First-principles data

formula, system, method, remark, formation energy with Fermi level at valence band top (charge 0) [eV]
monoclinic Ga2O3, "Ag interstitial (Ag_i), best-case growth conditions for incorporation, μ_Ag = 0 eV with the elemental standard state as zero", r2SCAN with HSE06 band edges + a hydrogenic model with r2SCAN's band mass, a lower state may be missing; not checked against measurements, 5.62